Computed values

transition-state theory on HSE06-D3(BJ)//r2SCAN+rVV10 predicts that the reaction N-H* + Ru(tmm)(CO)3 → N-Ru(CO)3(tmm·H)* (Ru(tmm)(CO)3 = tricarbonyl(trimethylenemethane)ruthenium) on NH2-functionalized α-cristobalite SiO2(101) (4.9 groups nm⁻²) (at a gas pressure of 10 Pa, in a 1.63 nm² simulation cell) (remark: r2SCAN+rVV10 missed its lab check on sticking probabilities; a lower path may exist; the product can fall back, so it assumes a further step that takes 1 s; the slab has a lower form; the surface is metastable, as it has a lower form; with estimated vibrations) has a lg(r_net / s⁻¹) per site, competing pathways excluded, T = 150 °C of -11.5, a lg(r_net / s⁻¹) per site, competing pathways excluded, T = 250 °C of -11.9, a lg(r_net / s⁻¹) per site, competing pathways excluded, T = 350 °C of -12.2 and a lg(r_net / s⁻¹) per site, competing pathways excluded, T = 450 °C of -12.4. transition-state theory on r2SCAN+rVV10 gives the reaction MoCl5 → MoCl4* + Cl* at a full inhibitor layer of (3-aminopropyl)triethoxysilane (bound by APTES → SiC7H18NO2* + C2H5O*; 1.3 per nm²) on W(110) (clean surface) (at a gas pressure of 10 Pa, in a 1.48 nm² simulation cell) (remark: not checked against measurements; from a constrained structure, not a true saddle; other bonds change too; the adsorbed precursor is ionized, so this holds only at about one per cell; the reference layer relaxed to a lower form; with estimated vibrations) a lg(r_net / s⁻¹) per site, competing pathways excluded, T = 250 °C of 4.1, a lg(r_net / s⁻¹) per site, competing pathways excluded, T = 400 °C of 4.1 and a lg(r_net / s⁻¹) per site, competing pathways excluded, T = 550 °C of 4.0. transition-state theory on rev-vdW-DF2//r2SCAN+rVV10 gives the reaction HfCl4 → HfCl3* + Cl* at a full inhibitor layer of bis(dimethylamino)dimethylsilane (bound by SiMe2(NMe2)2 + H* → SiC4H12N* + C2H7N; 1.4 per nm²), less one molecule per cell, on Cu2O(100) with bridging OH at an areal density of 5.6/nm², standing in for copper's native oxide (at a gas pressure of 10 Pa, in a 1.43 nm² simulation cell) (remark: not checked against measurements; from a constrained structure, not a true saddle; in the adsorbed product the ligand only bridges to the surface; no saddle was found; the product can fall back, so it assumes a further step that takes 1 s; with estimated vibrations) a lg(r_net / s⁻¹) per site, competing pathways excluded, T = 150 °C of 1.1, a lg(r_net / s⁻¹) per site, competing pathways excluded, T = 250 °C of 0.9 and a lg(r_net / s⁻¹) per site, competing pathways excluded, T = 350 °C of -0.8. transition-state theory on optB88-vdW//r2SCAN+rVV10 gives the reaction [C6H5N]H* + RuO4 → [C6H5N]ORuO2(OH)* at a full inhibitor layer of aniline (bound by aniline → C6H6N* + ½ H2; 5.4 per nm²), less one molecule per cell, on Cu(111) (clean surface) (at a gas pressure of 10 Pa, in a 1.48 nm² simulation cell) (remark: not checked against measurements; the adsorbed precursor is ionized, so this holds only at about one per cell; with estimated vibrations) a lg(r_net / s⁻¹) per site, competing pathways excluded, T = 350 °C of -1.8. transition-state theory on optB88-vdW//r2SCAN+rVV10 predicts that the reaction O-[C8H11O2Si]* + HfCp(NMe2)3 → O-Hf(C5H5)(NMe2)2* + [C8H11O2Si]NMe2* (HfCp(NMe2)3 = (cyclopentadienyl)tris(dimethylamido)hafnium) at a full inhibitor layer of trimethoxy(phenyl)silane (bound by SiPh(OMe)3 + H* → SiC8H11O2* + CH4O; 2.5 per nm²), less one molecule per cell, on OH-terminated amorphous HfO2 (6.7 OH nm⁻²) (at a gas pressure of 10 Pa, in a 1.19 nm² simulation cell) (remark: not checked against measurements; a spectator ligand has slipped on or left its metal; an unconfirmed saddle; one patch of a glass that a learned potential made; other bonds change too; the product can fall back, so it assumes a further step that takes 1 s; the reference layer relaxed to a lower form; with estimated vibrations) has a lg(r_net / s⁻¹) per site, competing pathways excluded, T = 150 °C of -22.8, a lg(r_net / s⁻¹) per site, competing pathways excluded, T = 250 °C of -21.5 and a lg(r_net / s⁻¹) per site, competing pathways excluded, T = 350 °C of -20.9. transition-state theory on HSE06-D3(BJ)//r2SCAN+rVV10 gives the reaction Ge-H* + AsH3 → Ge-AsH2* + H2 on H-terminated Ge(100)-(2×1), one H per surface dimer atom (at a gas pressure of 10 Pa, in a 1.28 nm² simulation cell) (remark: r2SCAN+rVV10 missed its lab check on sticking probabilities; a lower path may exist) a lg(r_net / s⁻¹) per site, competing pathways excluded, T = 150 °C of -17.6, a lg(r_net / s⁻¹) per site, competing pathways excluded, T = 250 °C of -13.9, a lg(r_net / s⁻¹) per site, competing pathways excluded, T = 350 °C of -11.3 and a lg(r_net / s⁻¹) per site, competing pathways excluded, T = 450 °C of -9.4. transition-state theory on optB88-vdW//r2SCAN+rVV10 gives the reaction C2H5S* → C2H5* + S* at a full inhibitor layer of diethyl sulfide (bound by Et2S → C2H5S* + C2H5*; 2.6 per nm²) on Mo(110) (clean surface) (1.54 nm² of surface per supercell) (remark: r2SCAN+rVV10 missed its lab check on layers' densities and losses; other bonds change too; the loss may only thin the layer; the product can fall back, so it assumes a further step that takes 1 s; the products may lie far above their lowest places; the reference surface relaxed to a lower form; with estimated vibrations) a lg(r_net / s⁻¹) per site, competing pathways excluded, T = 150 °C of 7.5, a lg(r_net / s⁻¹) per site, competing pathways excluded, T = 250 °C of 6.1, a lg(r_net / s⁻¹) per site, competing pathways excluded, T = 350 °C of 5.1 and a lg(r_net / s⁻¹) per site, competing pathways excluded, T = 450 °C of 4.4. transition-state theory on rev-vdW-DF2//r2SCAN+rVV10 predicts that the reaction [C6H5O]* + Hf(NMe2)4 → NMe2* + [C6H5O]Hf(NMe2)3* (Hf(NMe2)4 = tetrakis(dimethylamido)hafnium) at a full inhibitor layer of phenol (bound by phenol → C6H5O* + ½ H2; 2.5 per nm²) on Ru(0001) (clean surface) (at a gas pressure of 10 Pa, in a 1.57 nm² simulation cell) (remark: not checked against measurements; an unconfirmed saddle; the product can fall back, so it assumes a further step that takes 1 s; with estimated vibrations) has a lg(r_net / s⁻¹) per site, competing pathways excluded, T = 150 °C of -16.5, a lg(r_net / s⁻¹) per site, competing pathways excluded, T = 250 °C of -16.5 and a lg(r_net / s⁻¹) per site, competing pathways excluded, T = 350 °C of -17.1. transition-state theory on r2SCAN+rVV10 gives the reaction Mo(MeCp)(CO)2(NO) → Mo(CO)2(NO)* + MeCp* (Mo(MeCp)(CO)2(NO) = dicarbonyl(methylcyclopentadienyl)(nitrosyl)molybdenum) on W native oxide, modeled as a-WO3 with 4.1 OH/nm² (at a gas pressure of 10 Pa, in a 1.46 nm² simulation cell) (remark: this method missed its lab check on sticking probabilities; from a constrained structure, not a true saddle; one patch of a glass that a learned potential made; the product can fall back, so it assumes a further step that takes 1 s; with estimated vibrations) a lg(r_net / s⁻¹) per site, competing pathways excluded, T = 150 °C of -16.6, a lg(r_net / s⁻¹) per site, competing pathways excluded, T = 250 °C of -16.2, a lg(r_net / s⁻¹) per site, competing pathways excluded, T = 350 °C of -15.9 and a lg(r_net / s⁻¹) per site, competing pathways excluded, T = 450 °C of -15.7. transition-state theory on HSE06-D3(BJ)//r2SCAN+rVV10 predicts that the reaction O-H* + Si(nPr)(OMe)3 → O-Si(nPr)(OMe)2* + MeOH (Si(nPr)(OMe)3 = trimethoxy(propyl)silane) on β-Si3N4(0001) with 6.0 OH and 6.0 NH per nm² (1.50 nm² cell, gas at 10 Pa) (remark: r2SCAN+rVV10 missed its lab check on sticking probabilities; a lower path may exist; the slab has a lower form) has a lg(r_net / s⁻¹) per site, competing pathways excluded, T = 150 °C of -6.1, a lg(r_net / s⁻¹) per site, competing pathways excluded, T = 250 °C of -5.7, a lg(r_net / s⁻¹) per site, competing pathways excluded, T = 350 °C of -5.3 and a lg(r_net / s⁻¹) per site, competing pathways excluded, T = 450 °C of -5.1. transition-state theory on optB88-vdW//r2SCAN+rVV10 gives the reaction Ru(dmpd)* + H2 → RuH(dmpd)* + H* (with that H on an atom that held the fragment) on hydroxylated monoclinic ZrO2(-111), with 4.5 bridging OH per nm², carrying the product of O-H* + Ru(dmpd)2 → O-Ru(dmpd)* + Hdmpd (at a gas pressure of 10 Pa, in a 1.33 nm² simulation cell) (remark: not checked against measurements; includes a rearrangement of the surface; the precursor's own reaction is doubtful; the product can fall back, so it assumes a further step that takes 1 s) a lg(r_net / s⁻¹) per site, competing pathways excluded, T = 150 °C of -10.0, a lg(r_net / s⁻¹) per site, competing pathways excluded, T = 250 °C of -10.1, a lg(r_net / s⁻¹) per site, competing pathways excluded, T = 350 °C of -10.2 and a lg(r_net / s⁻¹) per site, competing pathways excluded, T = 450 °C of -10.2. transition-state theory on rev-vdW-DF2//r2SCAN+rVV10 gives the reaction HfCp(NMe2)3 → Hf(C5H5)(NMe2)2* + NMe2* (HfCp(NMe2)3 = (cyclopentadienyl)tris(dimethylamido)hafnium) on Pt(111) (clean surface) (at a gas pressure of 10 Pa, in a 1.07 nm² simulation cell) (remark: this method missed its lab check on sticking probabilities; crowded by its periodic images; its electronic state is in doubt; other bonds change too; the product can fall back, so it assumes a further step that takes 1 s; the saddle covers only part of the step; the saddle may be that of another motion) a lg(r_net / s⁻¹) per site, competing pathways excluded, T = 150 °C of 0.6, a lg(r_net / s⁻¹) per site, competing pathways excluded, T = 250 °C of 0.7, a lg(r_net / s⁻¹) per site, competing pathways excluded, T = 350 °C of 0.6 and a lg(r_net / s⁻¹) per site, competing pathways excluded, T = 450 °C of -1.3. transition-state theory on r2SCAN+rVV10 gives the reaction HfCl4 → HfCl3* + Cl* at a full inhibitor layer of aniline (bound by aniline + OH* → C6H6N* + H2O; 3.3 per nm²) on hydroxylated h-La2O3(0001) with 10.0 OH nm⁻² (at a gas pressure of 10 Pa, in a 1.20 nm² simulation cell) (remark: not checked against measurements; a surface atom is drawn up, over an unknown barrier; from a constrained structure, not a true saddle; other bonds change too; the product can fall back, so it assumes a further step that takes 1 s; the slab has a lower form; the surface has many forms, and lower ones may exist; the top may be a constrained point on the way into the layer; with estimated vibrations) a lg(r_net / s⁻¹) per site, competing pathways excluded, T = 150 °C of -3.3, a lg(r_net / s⁻¹) per site, competing pathways excluded, T = 250 °C of -4.2 and a lg(r_net / s⁻¹) per site, competing pathways excluded, T = 350 °C of -5.7. transition-state theory on optB88-vdW//r2SCAN+rVV10 predicts that the reaction Mo(CO)6 → Mo(CO)5* + CO* at a full inhibitor layer of 1-hexyne (bound by BuCCH → C6H9* + ½ H2; 5.6 per nm²), less one molecule per cell, on bare (100) face of TiN (at a gas pressure of 10 Pa, in a 1.78 nm² simulation cell) (remark: not checked against measurements; from a constrained structure, not a true saddle; the product can fall back, so it assumes a further step that takes 1 s; with estimated vibrations) has a lg(r_net / s⁻¹) per site, competing pathways excluded, T = 150 °C of -15.8, a lg(r_net / s⁻¹) per site, competing pathways excluded, T = 250 °C of -15.8 and a lg(r_net / s⁻¹) per site, competing pathways excluded, T = 350 °C of -15.8. transition-state theory on HSE06-D3(BJ)//r2SCAN+rVV10 gives the reaction Ru(EtCp)2 → Ru(EtCp)* + EtCp* (Ru(EtCp)2 = bis(ethylcyclopentadienyl)ruthenium) at a full inhibitor layer of butanethiol (bound by BuSH + OH* → C4H9S* + H2O; 5.5 per nm²) on hydroxylated (0001) surface of wurtzite ZnO with 5.6 bridging OH groups per nm² (at a gas pressure of 10 Pa, in a 1.44 nm² simulation cell) (remark: not checked against measurements; from a constrained structure, not a true saddle; the final products' energy is unknown; the polar slab has an unscreened field; with estimated vibrations) a lg(r_net / s⁻¹) per site, competing pathways excluded, T = 150 °C of -116.9, a lg(r_net / s⁻¹) per site, competing pathways excluded, T = 250 °C of -94.8 and a lg(r_net / s⁻¹) per site, competing pathways excluded, T = 350 °C of -79.7. transition-state theory on HSE06-D3(BJ)//r2SCAN+rVV10 gives the reaction Ru(tmm)(CO)3 → Ru(tmm)(CO)2* + CO (Ru(tmm)(CO)3 = tricarbonyl(trimethylenemethane)ruthenium) at a full inhibitor layer of (dimethylamino)trimethylsilane (bound by SiMe3(NMe2) + H* → SiC3H9* + C2H7N; 2.3 per nm²), less one molecule per cell, on hydroxylated rutile SnO2(110), with 4.7 terminal OH and 4.7 bridging OH per nm² (1.29 nm² cell, gas at 10 Pa) (remark: not checked against measurements; an unconfirmed saddle; sensitive to the slab's thickness; with estimated vibrations) a lg(r_net / s⁻¹) per site, competing pathways excluded, T = 150 °C of -13.5, a lg(r_net / s⁻¹) per site, competing pathways excluded, T = 250 °C of -10.9 and a lg(r_net / s⁻¹) per site, competing pathways excluded, T = 350 °C of -9.1. transition-state theory on optB88-vdW//r2SCAN+rVV10 gives the reaction Ru(EtCp)2 → Ru(EtCp)* + EtCp* (Ru(EtCp)2 = bis(ethylcyclopentadienyl)ruthenium) on cobalt (0001) with 100% of its fcc hollows filled by adsorbed H (at a gas pressure of 10 Pa, in a 0.84 nm² simulation cell) (remark: r2SCAN+rVV10 missed its lab check on sticking probabilities; a higher saddle may lie on the way; an unconfirmed saddle; another reaction may be faster; crowded by its periodic images; the product can fall back, so it assumes a further step that takes 1 s; with estimated vibrations) a lg(r_net / s⁻¹) per site, competing pathways excluded, T = 150 °C of -17.8, a lg(r_net / s⁻¹) per site, competing pathways excluded, T = 250 °C of -16.8, a lg(r_net / s⁻¹) per site, competing pathways excluded, T = 350 °C of -16.3 and a lg(r_net / s⁻¹) per site, competing pathways excluded, T = 450 °C of -15.9. transition-state theory on r2SCAN+rVV10 predicts that the reaction Mo(CO)5* + H2 → Mo(CO)4(H2)* + CO on wurtzite CoO(0001) with 5.7 bridging OH per nm² (a model of cobalt's native oxide), carrying the product of Mo(CO)6 → Mo(CO)5* + CO (1.40 nm² cell, gas at 10 Pa) (remark: not checked against measurements; a lower path may exist; the ligand could probably leave far faster unaided) has a lg(r_net / s⁻¹) per site, competing pathways excluded, T = 150 °C of -7.0, a lg(r_net / s⁻¹) per site, competing pathways excluded, T = 250 °C of -4.5, a lg(r_net / s⁻¹) per site, competing pathways excluded, T = 350 °C of -2.7 and a lg(r_net / s⁻¹) per site, competing pathways excluded, T = 450 °C of -1.5. transition-state theory on rev-vdW-DF2//r2SCAN+rVV10 gives the reaction Ru(tmm)(CO)3 → Ru(tmm)(CO)2* + CO (Ru(tmm)(CO)3 = tricarbonyl(trimethylenemethane)ruthenium) on 2×1 reconstruction of Si(100) with one OH and one H coadsorbed on each dimer and OH at the same end of every dimer in a row (at a gas pressure of 10 Pa, in a 1.18 nm² simulation cell) (remark: this method missed its lab check on sticking probabilities) a lg(r_net / s⁻¹) per site, competing pathways excluded, T = 150 °C of -15.0, a lg(r_net / s⁻¹) per site, competing pathways excluded, T = 250 °C of -12.2, a lg(r_net / s⁻¹) per site, competing pathways excluded, T = 350 °C of -10.3 and a lg(r_net / s⁻¹) per site, competing pathways excluded, T = 450 °C of -8.9. transition-state theory on r2SCAN+rVV10 predicts that the reaction C4H10O3P* + H2 → BuPO3H2 + H* at a full inhibitor layer of butylphosphonic acid (bound by BuPO3H2 → PC4H10O3* + H*; 3.8 per nm²) on bare TiSi2 (C54) (001) (at a gas pressure of 10 Pa, in a 1.57 nm² simulation cell) (remark: this method missed its lab check on layers' densities and losses; a higher saddle may lie on the way; may be too slow, as its settled product isn't used; the loss may only thin the layer; the slab has a lower form) has a lg(r_net / s⁻¹) per site, competing pathways excluded, T = 150 °C of -34.5, a lg(r_net / s⁻¹) per site, competing pathways excluded, T = 250 °C of -25.9, a lg(r_net / s⁻¹) per site, competing pathways excluded, T = 350 °C of -20.0 and a lg(r_net / s⁻¹) per site, competing pathways excluded, T = 450 °C of -15.8. transition-state theory on optB88-vdW//r2SCAN+rVV10 predicts that the reaction [C4H9S]* + Ru(EtCp)2 → EtCp* + [C4H9S]Ru(EtCp) (Ru(EtCp)2 = bis(ethylcyclopentadienyl)ruthenium) at a full inhibitor layer of butanethiol (bound by BuSH → C4H9S* + ½ H2; 7.0 per nm²), less one molecule per cell, on Rh(111) (clean surface) (at a gas pressure of 10 Pa, in a 0.99 nm² simulation cell) (remark: not checked against measurements; an inhibitor lifts off the surface, over an unknown barrier; from a constrained structure, not a true saddle; its electronic state is in doubt; r2SCAN+rVV10's magnetism here may be an artefact; the final products' energy is unknown; the reference layer relaxed to a lower form; with estimated vibrations) has a lg(r_net / s⁻¹) per site, competing pathways excluded, T = 150 °C of -75.4, a lg(r_net / s⁻¹) per site, competing pathways excluded, T = 250 °C of -61.3 and a lg(r_net / s⁻¹) per site, competing pathways excluded, T = 350 °C of -51.6.